First-principles data

HSE predicts that a (10-10)-oriented surface of Ni5Si [P-62m] (11.0-Å-thick slab) has a calculated bandgap energy of 0.00 eV.
vdW-DF predicts that a (010)-oriented surface of CuGa2AsSe2 [Cmc21] (10.3-Å-thick slab) has an IP of 4.94 eV.
HSEsol gives a neutral Na-on-Pd antisite in a sheet of Na2PdCl6 (36-atom cell) an IP of 8.12 eV.
HSE predicts that a Co atom occupying an As lattice site (Co_{As}) (8-fold site) in NbAs2 [C2/m] (substituted fraction x = 1/24) has a calculated HOMO-LUMO gap of 0.034 eV.
vdW-DF-cx predicts that a (10-11)-oriented surface of ilmenite-type MgGeO3 (4.1-Å-thick slab) has an electron affinity (EA) of 2.62 eV.
GGA-PBEsol gives a (100)-oriented surface of Fe3Pt4Ni2 [C2/m] (15.7-Å-thick slab) a work function of 4.75 eV.
MS-B86bl predicts that a (100)-oriented surface of CuZrP2 [P4/nmm] (8.9-Å-thick slab) (remark: doubtful: it includes the strain energy of another functional's geometry) has a surface formation energy of 1.33 J/m2.
r²SCAN+rVV10 predicts that La3Pd2NiSn3 [P31m] has an average DOS within approximately ±0.4 eV of the Fermi level of 0.359 states/eV per atom.